Simulation summary

| Formula | Symmetry | Method | Volume [Å³/atom] |
|---|---|---|---|
| tetragonal Ga3P2As | #115 | DFT-PBEsol | 21 |
| trigonal NaBiTe2 | #156 | DFT-r2SCAN | 41 |